{"compound": "ZrAsO4", "space_group": "Cm, #8", "system": "evaluated at temperature T = 300 K", "method": "DFT (r2SCAN)", "lattice thermal conductivity within one 100 nm grain (a) [W/(m K)]": 3.3, "lattice thermal conductivity within one 100 nm grain (b) [W/(m K)]": 4.5, "lattice thermal conductivity within one 100 nm grain (c) [W/(m K)]": 2.2}
{"compound": "MgCd2S3", "space_group": "Cmc2_1, #36", "method": "DFT (r2SCAN)", "calculated band gap [eV]": 2.41}
{"compound": "Sm4Ge3S12", "space_group": "R3c", "system": "at 300 K", "method": "DFT (r2SCAN)", "frequency below which heat is carried (50%) [cm-1]": 39, "frequency below which heat is carried (90%) [cm-1]": 128}
{"compound": "AgBiMo2O8", "space_group": "I-4m2, #119", "system": "negative charge carriers (e⁻)", "method": "HSE06 with spin–orbit coupling", "highest power factor over relaxation time (300 K) [×10¹⁰ W/(m K² s)]": 13, "highest power factor over relaxation time (600 K) [×10¹⁰ W/(m K² s)]": 29, "highest power factor over relaxation time (900 K) [×10¹⁰ W/(m K² s)]": 37}